cubic Rb2SnBr6 by PBE+D3(BJ) => computed bandgap 1.19 eV
ordered In0.4Ga0.6As [R3m] by DFT-LDA => volume per atom 24.4 Å³/atom